Simulation summary

| Compound | Space group | Method | Average interband ε₂ between 800 and 2500 nm |
|---|---|---|---|
| BaAgZnBi2 | I-4m2 | r²SCAN+rVV10 | 16 |
| Sc3Co | Pnma | r2SCAN | 29 |
| Co2ZnIn | Pmmm | r2SCAN | 11 |
| TiMoSi | Pnma | r2SCAN | 36 |
| SrRuRhGe2 | I-4m2 | r2SCAN | 15 |
| Rh6Ir2Zn | C2/m | r2SCAN | 120 |
| Sc4C2SbTe | P-6m2 | r2SCAN | 24 |
| BaCaGa2Si2 | P63/mmc | r2SCAN | 9.8 |
| Ta2NiAl | P4mm | r2SCAN | 45 |
| Ba2Cu4BiSb3 | P-4m2 | r2SCAN | 13 |
| La5Pt5Au2 | C2/m | r2SCAN | 31 |
| Zr2BiS | R3m | r2SCAN | 28 |